Simulation summary

GeSe glass, reaction Ge-Ge + NH3 → Ge-NH2 + H-Ge of one molecule with one Ge-Ge bond, at one 2.6 Å bond picked as typical, with the attacked Ge bonded to 3 Se and 1 Ge, and the leaving Ge to 2 Se and 1 Ge at angles of 94° and 103° to the bond by rev-vdW-DF2 on r²SCAN+rVV10 geometries (remark: not checked against measurements; a learned potential made the glass; other bonds change too) => energy of the molecule beside the bond before it reacts (relative to the free gas and the empty glass) 0.37 eV
Si$_3$N$_4$ capped with SiO$_2$, Si atom (bonded to 4 N at 1.70 to 1.75 Å; 2.8 Å from the defect's centre; 6.2 Å into the amorphous Si3N4 from the other interface) at interstitial Si (charge +2; 6.8 Å into the amorphous Si3N4 from the interface) in a stack by HSE06 ΔSCF (remark: atoms' shifts narrowly missed their lab check; one small model of the interface; includes a wider rearrangement of the stack; a bond of the stack has broken; the frozen core made Si's shifts 12% too large in test molecules; not converged with the cell's size) => core-level Si 2p binding-energy shift (relative to the same atom without the defect) 0.29 eV
B_i near the a-HfO$_2$/a-In$_3$GaZn$_2$O$_8$ interface, 0.7 Å into the amorphous HfO2 from interface 2, Fermi level at the VBM of amorphous In3GaZn2O8, against α-rhombohedral B by DFT (r2SCAN) (remark: one site in one model; not checked against measurements) => formation energy (charge +3) -7.24 eV
O_i near the a-HfO$_2$/a-Al$_2$O$_3$ interface, 5.8 Å into the amorphous HfO2 from interface 1, bonded to 3 Hf + 1 O at charge +2, bonded to 4 Hf at charge -2 by hybrid DFT (HSE06) (remark: one site in one model; a metastable level; the glass itself may hold the carrier; includes a wider rearrangement of the stack; the defect moves or rebonds away from this site; not converged with the cell's size; its depth differs with its charge; this method missed its lab check) => transition level above valence band of amorphous HfO2 (-1/-2) 0.94 eV, transition level below conduction band of amorphous HfO2 (-1/-2) 4.61 eV, transition level above valence band of amorphous Al2O3 (-1/-2) 1.12 eV, transition level below conduction band of amorphous Al2O3 (-1/-2) 4.32 eV
a-InGaZnO (In:Ga:Zn = 1:3:6), O atom (bonded to 1 Ga and 3 Zn; 3.45 Å from the defect) at interstitial H (charge -1; as H on metal; nearest metals Zn at 1.7 Å, Ga at 1.7 Å, Zn at 2.5 Å, Zn at 2.9 Å and Zn at 3.1 Å) by DFT (r2SCAN) (remark: not checked against measurements; a learned potential made the glass; usually not the lowest form at this charge; without the cell's charged background, about 0.2 eV higher per unit of positive charge; with the core hole its sign may differ) => initial-state O 1s binding-energy shift (relative to its element's mean in the defect-free film) 0.04 eV, initial-state O 1s binding-energy shift (relative to the same atom without the defect) -0.07 eV
reaction Rh(acac)(cod)(g) → Rh(s) + cod(g) + 4/5 Hacac(g) + 3/10 C2H2(g) + 2/5 CO(g), Hacac: acetylacetone (enol), acac: acetylacetonate, cod: 1,5-cyclooctadiene by rev-vdW-DF2 (remark: this method missed its lab check, putting depositions too far uphill) => electronic reaction energy 1.33 eV, reaction free energy with each gas at 1 bar (200 °C) -0.09 eV, reaction free energy with each gas at 1 bar (300 °C) -0.37 eV, reaction free energy with each gas at 1 bar (400 °C) -0.64 eV
Te interstitial within a freestanding 2H-WTe$_2$ monolayer by r²SCAN+rVV10 (remark: the same atoms are lower as another defect; such values missed their lab check) => transition level below conduction band (0/-1) 0.00 eV
a-InGaZnO (In:Ga:Zn = 3:1:2), O atom (of those within 4 Å) whose 1s level changes most at an O vacancy holding one H (charge -1; with two electrons trapped on metals) by HSE06 ΔSCF on r²SCAN geometries (remark: not checked against measurements; a learned potential made the glass; most sites may ionize in a larger cell; some sites aren't minima in HSE06; some sites include a lasting rearrangement of the glass; most sites are probably less stable than at charge +1) => scatter (1σ) of the core-level O 1s binding-energy shift (over 22 sites) 0.44 eV
a-InGaZnO (In:Ga:Zn = 10:1:1), O atom (bonded to 2 In and 1 Ga; 2.85 Å from the defect) at interstitial H (charge -1; as H on metal; nearest metals In at 1.8 Å, Ga at 2.3 Å, In at 2.9 Å, In at 2.9 Å and In at 3.7 Å) by HSE06 on r²SCAN geometries (remark: such values missed their lab check; a learned potential made the glass; usually not the lowest form at this charge) => quadrupole coupling C_Q of ¹⁷O -4.37 MHz
a-InGaZnO (In:Ga:Zn = 1:1:2), O atom (neighbours Ga at 1.90 Å (which has 4 O), Zn at 2.20 Å (4 O), In at 2.24 Å (6 O), In at 2.25 Å (5 O)), defect-free, quenched sample 7, 1 eV broadening, energy scale calibrated to ZnO's measured peak by r²SCAN with half a core hole (remark: such values missed their lab check; a learned potential made the glass) => onset of the O K-edge absorption (where the cross-section reaches 0.25 Mb) 531.92 eV, centroid of the O K-edge absorption (over 528 to 548 eV) 538.40 eV, peak energy of the O K-edge absorption (1st of 2 peaks) 533.6 eV, peak energy of the O K-edge absorption (2nd of 2 peaks) 541.9 eV
Al$_5$W (P6$_3$22), V$_{\mathrm{Al}}$–O$_{\mathrm{i}}$ pair, vacancy on the 2d Al site, in a hole beside the vacant site by r²SCAN + defect scattering theory (remark: not checked against measurements; only the initial slope, as a whole at.% may add far less; probably only metastable against splitting into two defects) => residual resistivity in the dilute limit (averaged over directions) 51.3 μΩ cm per at.%, residual resistivity in the dilute limit (along a) 41.2 μΩ cm per at.%, residual resistivity in the dilute limit (along c) 71.5 μΩ cm per at.%
HfO2/SiO2 on Si0.75Ge0.25(001) strained to Si, added O atom (bonded to 1 H at 0.96 Å and 1 Si at 1.66 Å with an angle of 117°; 0.8 Å into the amorphous SiO2 from the Si0.75Ge0.25/SiO2 interface at the channel's lower face) at a Si dangling bond (backed by two Ge and one Si) with added OH (charge 0; 0.3 Å into the amorphous SiO2 from the Si0.75Ge0.25/SiO2 interface at the channel's lower face) in a stack by HSE06 ΔSCF (remark: atoms' shifts narrowly missed their lab check; one small model of the interface; the alloy is an ordered stand-in) => core-level O 1s binding-energy shift (relative to the mean line inside the amorphous SiO2 on the channel's upper face without the defect) -0.23 eV
bare α-Al2O3(0001), reaction SiH(NMe2)3 → SiH(NMe2)2* + NMe2* (dissociative adsorption), 1.37 nm² cell by HSE06-D3(BJ)//r²SCAN+rVV10 (remark: not checked against measurements) => adsorption energy before reaction (negative if bound) -2.66 eV, reaction energy (from the separated reactants to the product, at the best site found) -3.27 eV
N on Si's site near the interface of pseudomorphic Si0.75Ge0.25 on Si(001), 3.1 Å into the Si0.75Ge0.25 from interface 1 by DFT (r2SCAN) (remark: one site in one model; one charge is only metastable; the same calculation in HSE06 missed its lab check) => transition level above valence band of Si0.75Ge0.25 (+1/0) -0.16 eV
Ga$_2$O$_3$ in the amorphous phase, O vacancy holding one H (charge 0; as H on metal; the missing O was bonded to 4 Ga; nearest metals Ga at 1.7 Å, Ga at 2.2 Å, Ga at 2.2 Å, Ga at 2.3 Å and Ga at 3.4 Å) by LAK on r²SCAN geometries (remark: not checked against measurements; a learned potential made the glass; this form is never the stable one in HSE06) => standard deviation of the whole ESR pattern from In, Ga and H hyperfine splittings 207.8 mT, standard deviation of the whole ESR pattern from In, Ga and H hyperfine splittings (without the nucleus that adds most) 8.9 mT, participation ratio of the spin (as a share of a cell of about 180 atoms) 0.020
Ni(CH3CH(CH3)NCHCHNC(CH3)CH3)(iPr-dad) adsorbed on Ni/Si-terminated NiSi(111) precovered with 13.0 Si per nm², 1.54 nm² cell, iPr-dad: 1,4-diisopropyl-1,4-diazabutadiene by r²SCAN+rVV10//rev-vdW-DF2 (remark: the same calculation in rev-vdW-DF2 missed its lab check on clean surfaces; the surface itself rearranges; the search may have missed a lower arrangement of the layer; the clean surface was searched harder than the layer) => change in adsorption energy from the clean surface (positive if weaker) 1.67 eV
freestanding HfO$_2$ membrane with (-111) faces and 6 cation layers, derived from the monoclinic P21/c polymorph, with 2 H2O taken up on each face, doped with 2 La for Hf and 1 O vacancy per 44 Å² cell, dopants in the outermost cation layer by r²SCAN+rVV10 (remark: not checked against measurements; includes a lasting rearrangement of the host; sensitive to the arrangement of H; the k-mesh can miss a band edge) => ionisation energy (face near the dopants) 6.26 eV, ionisation energy (far face) 6.55 eV, electron affinity (face near the dopants) 1.62 eV, electron affinity (far face) 1.92 eV, calculated band gap (counting any surface states) 4.64 eV
α-cristobalite SiO$_2$(101) with a single-silanol density of 4.9 nm⁻², band of the O-H stretch of OH bonded to Hf and Si (one mode per cell) at the reacting site after the step O-Hf(OMe)3* → O-HfH(OMe)2* + H2C=O (earlier: Hf(OMe)4 monomer binds at O-H and loses OMe as MeOH), 1.6 nm² cell by rev-vdW-DF2 (remark: such values missed their lab check in r2SCAN+rVV10; the product may have lower forms) => harmonic wavenumber 3574 cm-1
hexagonal GaN, F$_{\mathrm{i}}$–Be$_{\mathrm{Ga}}$ pair, charge 0, atom: F with 1 N at 1.54 Å and 1 Be at 1.62 Å, part of the defect by DFT (r2SCAN) => Bader charge of F (ground state) -0.58 e
amorphous Ga-Zn oxide (Ga:Zn = 2:1), O atom (bonded to 3 Ga; to 4 Ga without the defect; 3.99 Å from the defect) at an O vacancy holding one H (charge -1; as H on metal; the missing O was bonded to 2 Ga and 1 Zn; nearest metals Ga at 1.7 Å, Zn at 2.0 Å, Ga at 2.5 Å, Zn at 3.0 Å and Ga at 3.1 Å) by LAK on r²SCAN geometries (remark: such values missed their lab check; a learned potential made the glass; metals trap two of the electrons) => quadrupole coupling C_Q of ¹⁷O 4.56 MHz
tetragonal SrTiO3 (I4/mcm), Tc on Ti's site, charge 0, spin 3/2, about C1 symmetry, nucleus: Ti with 6 O at 1.88 to 2.05 Å, 3.9 Å from the atom with the most spin, mean of 3 alike by PBEsol on HSE06 geometries (remark: some of the distortion may be the host's own) => net spin on the atom (in its Voronoi cell) 0.045 electrons
surface step CH$_2$CHCH$_2$O* + O* → CH$_2$CHCHO* + OH* on the (111) face of nickel by rev-vdW-DF2 => C-H distance in the transition state (breaking bond) 1.37 Å, H-O distance in the transition state (forming bond) 1.28 Å, magnitude of the transition state's imaginary frequency (rigid slab) 1537 cm-1, net Bader charge on the adsorbate in the transition state -1.30 e, zero-point correction to the forward barrier -0.20 eV
β-Si3N4(0001) with 6.0 OH and 6.0 NH per nm², C atom (in C12H33N4Zr; bonded to 2 H, N and C; C-N 1.45 Å, C-C 1.52 Å; one of 3 alike) of reacted Zr(NEtMe)4 (turned into C12H33N4Zr (with H from the slab, on O)), coverage 0.67 per nm² by r²SCAN+rVV10 (remark: the surface is metastable, as it has a lower form; other products may be lower) => shortest bond length C-H 1.10 Å, longest bond length C-H 1.11 Å, height above the adsorbate-free surface's top heavy atom 3.0 Å
dimerized Si(100) (2×1) with a single Cl chemisorbed on every dimer atom, one impact of a neutral 25 eV Kr atom, incident along the normal, aimed at a point 0.1 Å from the highest Si atom, on a line that passes 0.75 Å from Cl 1.9 Å above the top and 0.10 Å from Si at the top, slab at 0 K by RPBE molecular dynamics (remark: not checked against measurements; one trajectory, not a mean) => kinetic energy of the reflected Kr 1.49 eV, share of its energy that the reflected Kr keeps 5.9 %